Simulation summary

According to r²SCAN, Al1 Pd2 Sc1 (I4/mmm, tetragonal) has a bulk elastic modulus of 142 GPa.
At the r²SCAN+rVV10 level, Cl1 Mg1 Sb1 Sr1 (P63mc, hexagonal) shows a bulk elastic modulus of 36 GPa.